Crystal	Space group	System	Method	Remark	Result
ZnGaInO4	P2/m, monoclinic	Li_Zn-Si_Ga, ordered cation arrangement, net magnetization 1 μB (q = +1), 0 μB (q = 0)	HISS	from an extrapolated curve; such barriers missed their lab check, and real ones can be far lower	electron capture barrier from Marcus theory (initial charge state +1) 0.34 eV; hole capture barrier Eb (classical, CCD, initial charge state q = 0) 0.08 eV; non-radiative hole-capture barrier by Marcus theory, starting from charge state 0 0.06 eV
subsurface interstitial O under the Mo/Si-terminated tetragonal MoSi2(110) surface	-	the most weakly bound atom of an adsorbed layer of 5.6 O atoms/nm² (3 per cell), with the others left on the surface, most stable site up to 2.15 Å deep	rev-vdW-DF2	metastable, as a structure with another adatom moved lies lower	frequency ν of the softest of the three localized O modes with the host held fixed 345 cm-1; O vibrational frequency (second highest of three modes, frozen lattice) 394 cm-1; vibrational wavenumber of O in the frozen host (highest of its three modes) 670 cm-1
clean platinum (111) surface	-	ordered monolayer of the thiol C2H6S (R-SH → RS* + ½ H2, R = ethyl)	optB88-vdW on rev-vdW-DF2 geometries	not checked against measurements; a small difference, which magnifies errors	ΔE_rxn per additional molecule for a coverage change from 3.75 to 4.28 nm⁻² (exothermic if negative) -1.5 eV; ΔE_rxn per additional molecule for a coverage change from 4.28 to 5.00 nm⁻² (exothermic if negative) -1.3 eV
a-HfO2 (6.7 F/nm²)	-	N atom (bonded to 2 C and Si, and to Hf of the surface; one of 2 alike) of intact adsorbed SiMe2(NMe2)2, adsorbed at an areal density of 0.84/nm²	r2SCAN+rVV10	one small patch, and a learned potential made the glass; the surface is metastable, as it has a lower form	N-C bond length (min) 1.49 angstrom; length of the longest nitrogen–carbon bond 1.50 angstrom; N-Si bond distance 1.81 angstrom; N(adsorbate)-Hf(surface) bond distance 2.58 angstrom; height z (z = 0 at the top heavy atom of the adsorbate-free surface) -0.2 angstrom
amorphous In-Ga oxide (In:Ga = 2:1)	-	O atom (bonded to 3 In and 1 Ga; 2.57 Å from the defect) at an O vacancy holding one H (charge -1; as H on metal; the missing O was bonded to 2 In and 1 Ga; nearest metals In at 1.6 Å, Ga at 1.8 Å, In at 2.2 Å, In at 3.5 Å and In at 3.5 Å)	r²SCAN	not checked against measurements; a learned potential made the glass; it may ionize in a larger cell; metals trap two of the electrons, and in HSE06 such forms are almost never as stable as charge +1; without the cell's charged background, about 0.2 eV higher per unit of positive charge; with the core hole its sign may differ	initial-state chemical shift of the O 1s binding energy from its mean in the defect-free film 0.40 eV; change in the atom's initial-state O 1s binding energy on introducing the defect 0.05 eV
ordered Hf0.5Zr0.5O2	Pc, monoclinic	V_O-V_O, first O site with 2 Hf and 2 Zr neighbours (average 2.19 Å), second O site with 2 Hf and 2 Zr neighbours (average 2.19 Å), total moment 0 μB in the 0 charge state and 1 μB in the -1 state, 0 state in a metastable structure	DD-r2SCAN	one charge is never the lowest (negative U); such barriers missed their lab check, and real ones can be far lower	electron capture barrier from Marcus theory (initial charge state 0) 0.03 eV
NbAs	I41md	free-standing 0.68 nm thick (112) film, 6 atomic layers, unlike faces with the top one Nb-terminated, with 3.2 F atoms/nm² adsorbed in an ordered layer on the top face, 300 K, current along [1-10]	RPBE on rescaled r2SCAN geometries	not checked against measurements; functionals differ widely on its moments; very sensitive to the Fermi level; for the clean film: very sensitive to the Fermi level	ballistic conductance ratio G/G_clean (same crystallographic direction) 1.49
wurtzite GaN	P63mc, hexagonal	Fe_Ga-Li_Ga, charge +1, spin 3, about Cs symmetry, nucleus: N with 3 Ga at 1.95 to 1.96 Å and 1 Li at 2.20 Å, 3.85 Å from the atom with the most spin, mean of 2 alike	r2SCAN on HSE06 geometries	may be spin-contaminated	¹⁴N nuclear quadrupole coupling constant 3.31 MHz; net spin within the atom's Voronoi cell 0.652 electrons
bixbyite In2O3	-	Hf_In-Mg_In, ground-state configuration in each charge state	HSE	not checked against measurements	(1+/0) donor level above the valence band 0.40 eV; pressure derivative of the (+1/0) level position above the valence-band maximum -9 meV/GPa; pressure derivative of the (+1/0) level depth below the conduction-band minimum 46 meV/GPa
amorphous InGaZnO_x (In/Ga/Zn molar ratio 2/1/3)	-	Ga atom (bonded to 4 O; 2.61 Å from the defect) at an O vacancy (charge +2; the missing O was bonded to 3 In and 1 Ga; nearest metals In at 2.2 Å, In at 2.3 Å, In at 2.5 Å, Ga at 2.6 Å and Ga at 3.1 Å)	HSE06 on r2SCAN geometries	such values missed their lab check; a learned potential made the glass	C_Q(⁷¹Ga) -12.4 MHz
transition state for the gas-phase protolysis reaction GeH2Cl2 + H2 → GeH3Cl + HCl	-	reaction path with spin multiplicity 1	ωB97X-D3(BJ)	-	bond-forming H···Cl distance 1.75 angstrom; BO_Mayer(H–Cl) of the forming bond 0.27
amorphous InGaZnO_x (In/Ga/Zn molar ratio 3/2/1)	-	Ga atom (bonded to 4 O; 3.72 Å from the defect) at interstitial H (charge +1; as a hydroxyl; nearest metals In at 2.3 Å, In at 2.5 Å, In at 2.6 Å, Zn at 2.7 Å and In at 2.8 Å)	LAK on r2SCAN geometries	such values missed their lab check; a learned potential made the glass	C_Q(⁷¹Ga) 15.5 MHz
Q³ α-cristobalite SiO2(101) surface (4.9 SiOH nm⁻²)	-	band of the antisymmetric deformation of CH3 bonded to Hf (2 modes per cell) at the reacting site after the step O-H* + HfCp2Me2 → O-Hf(C5H5)2Me* + CH4, A_cell = 1.6 nm²	r2SCAN+rVV10	such values missed their lab check in r2SCAN+rVV10; the product may have lower forms	harmonic freq. (intensity-weighted avg.) 1447 cm-1; harmonic band position after H → D exchange 1050 cm-1
amorphous oxide of Ga and Zn in the atomic ratio 5:1	-	O atom (neighbours Ga at 1.80 Å (which has 4 O), Ga at 1.83 Å (5 O), Zn at 2.07 Å (4 O)), defect-free quenched configuration #4, spectral broadening 1 eV, measured ZnO peak used as the energy calibration standard	LAK with a full core hole on r2SCAN geometries	such values missed their lab check; a learned potential made the glass	onset energy of the oxygen K-edge NEXAFS spectrum at the 0.25 Mb level 532.42 eV; O K-edge absorption centroid position in the 528–548 eV window 538.88 eV; O K-edge XANES peak energy (peak 1 of 3) 534.2 eV; O K-edge photoabsorption peak location (no. 2 of 3) 539.0 eV; O K-edge XANES peak position (peak 3 of 3) 546.8 eV
heavily doped GaAs (F-43m) with 3.12% substitution of As by Sn ([Sn] = 6.9×10²⁰ cm⁻³)	-	neutral dopants on a regular lattice, r2SCAN cell of the dopant-free crystal, SOC off	HSE06 on r2SCAN geometries	not checked against measurements	VBM shift upon doping, with host-core alignment 0.248 eV; spectral weight PKm(k) of the valence band edge state 81 %; Sn character of the VBM 12 %; ΔE_CBM (doped minus undoped, host cores aligned) 0.067 eV; spectral weight retained by the conduction band edge 90 %; Sn character of the CBM 0.4 %
N on O's site near the interface of amorphous HfO2 on amorphous In3GaZn2O8	-	6.4 Å into the amorphous In3GaZn2O8 from interface 1, at a site bonded to 1 Ga + 2 In + 1 Zn	HSE	one site in one model; includes a wider rearrangement of the stack; not converged with the cell's size; its depth differs with its charge; this method missed its lab check	(+5/+4) charge transition level above the VBM of amorphous In3GaZn2O8 1.07 eV; depth of the (+5/+4) defect level below the conduction band edge of amorphous In3GaZn2O8 1.19 eV; (+5/+4) charge transition level above the VBM of amorphous HfO2 1.23 eV; depth of the (+5/+4) defect level below the conduction band edge of amorphous HfO2 4.32 eV
amorphous InGaZnO_x (In/Ga/Zn molar ratio 4/1/1)	-	H atom (neighbours Zn at 1.64 Å (which has 3 O), In at 2.06 Å (6 O); nearest O at 2.56 and 2.63 Å; H at 2.09 Å) at an O vacancy holding two H (charge 0; as two H on metals; the missing O was bonded to 3 In and 1 Zn; nearest metals In at 2.2 Å, Zn at 2.2 Å, In at 2.3 Å, In at 2.5 Å and Ga at 3.2 Å)	LAK on r2SCAN geometries	such values missed their lab check, which had only other elements; a learned potential made the glass	²H quadrupole coupling C_Q (eQV_zz/h) 0.049 MHz; quadrupolar asymmetry 0.49
amorphous oxide of In and Ga in the atomic ratio 1:5	-	Ga atom (bonded to 4 O at 1.83 to 1.91 Å) (the higher in coupling of 2 such), sample 5, generated by quenching, no defect introduced	HSE06 on r2SCAN geometries	such values missed their lab check; a learned potential made the glass	C_Q(⁷¹Ga) 17.5 MHz
amorphous In-Ga-Zn oxide (In:Ga:Zn = 2:1:2)	-	In atom (neighbours O at 2.07, 2.10 and 2.14 Å; nearest metal Zn at 3.24 Å; 1.65 Å from the defect) with the most spin in its sphere at an O vacancy with one H 3.3 Å away (charge 0; as H on metal; the missing O was bonded to 1 In, 1 Ga and 1 Zn; the metals nearest to the vacant site are In at 1.7 Å, Zn at 2.1 Å, In at 2.2 Å, Ga at 3.4 Å and In at 3.5 Å)	LAK on r2SCAN geometries	a learned potential made the glass; this form is never the stable one in HSE06	s contribution to the local spin moment in the PAW sphere 0.142 electrons; α minus β p-electron population in the atom's PAW sphere 0.103 electrons; local d spin magnetization in the PAW sphere -0.003 electrons
N on Si's site with added H near the interface of SiO2 on Si0.75Ge0.25(001) strained to Si	-	distance from interface 1 into the Si0.75Ge0.25: 8.1 Å	HSE	one site in one model; shallow levels aren't counted; the passivant doesn't stay bonded at the defect	q (E_VBM ≤ EF ≤ E_CBM, Si0.75Ge0.25) 0.00 e
bare InP(110)	-	surface In atom (bonded to 3 P, and to O of the adsorbate; 0.5 Å below the adsorbate-free surface's top heavy atom; one of 2 alike) beside intact adsorbed MoO2Cl2, coverage 0.68 per nm²	HSE06 ΔSCF on r2SCAN+rVV10 geometries	its lab check passed, but had no case like this; its calibration, in a metal, may not carry over	In 3d5/2 core-level binding energy (CLBE, from the surface's pre-adsorption vacuum level, aligned to one measured peak) 449.25 eV
Co	Fm-3m, cubic	In solute atom at the (111) surface, In substituting for a mid-terrace surface Co atom on unreconstructed vicinal (332), close-packed B-type steps (triangular microfacet), terrace width 11.3 Å, one In per 7.3 Å of step	GGA-PBEsol	-	vertical distance above the unrelaxed terrace plane 0.74 angstrom; d_min(In-Co) 2.61 angstrom
the reaction H2* → 2 H* on Al-terminated Al3Ti(110) precovered with 21.4 H per nm²	-	1.4 nm² cell	harmonic transition-state theory on RPBE//rev-vdW-DF2	the surface itself rearranges; the barrier may be too high, as the path starts above the reactants' lowest state; the layer rearranges into a higher form than its reference, and a lower one may exist; DFT didn't follow the whole path	log10(k_rev/s⁻¹) at 300 °C, per site at unit coverages 2.6
tetragonal TiSrO3	I4/mcm, tetragonal	Co_Ti center, charge -1, spin 2, about C1 symmetry, nucleus: Ti with 6 O at 1.87 to 2.06 Å, 3.88 Å from the atom with the most spin	HSE	not checked against measurements; the ground state is unsure; some of the distortion may be the host's own; the sign means little, as η is near 1	CQ(⁴⁷Ti) -4.91 MHz; η_EFG 0.95